First-principles data

Calculations on a top Ti atom (originally bonded to 5 O) on bare rutile TiO2(110) (1.15 nm² cell) with r2SCAN+rVV10 (remark: sensitive to the slab's thickness) yield a QTAIM charge of the Ti atom of 2.33 e and a shortest bond distance from the Ti atom to the surface of 1.79 Å.